gaseous In(OiPr), name: isopropoxoindium
functional: binary-encounter-Bethe (BEB) theory on Hartree-Fock orbitals with an ωB97M-V threshold
remark: not checked against measurements
total electron-impact ionization cross section at 70 eV: 13.7 Å²
total electron-impact ionization cross section at 100 eV: 13.5 Å²
total electron-impact ionization cross section at 200 eV: 11.0 Å²
total electron-impact ionization cross section at 500 eV: 6.68 Å²
total electron-impact ionization cross section at 1000 eV: 4.12 Å²

gaseous PH2(SMe), name: (methanethiolato)phosphine
functional: binary-encounter-Bethe (BEB) theory on Hartree-Fock orbitals with an ωB97M-V threshold
remark: not checked against measurements
total electron-impact ionization cross section at 70 eV: 10.9 Å²
total electron-impact ionization cross section at 100 eV: 10.3 Å²
total electron-impact ionization cross section at 200 eV: 7.74 Å²
total electron-impact ionization cross section at 500 eV: 4.35 Å²
total electron-impact ionization cross section at 1000 eV: 2.59 Å²